DFT results

1. InAlS₃ (Cm, #8), uniaxially strained by -3% along [010], zero transverse strain: GW (G₀W₀@PBE) calculated minimum direct band gap 2.632 eV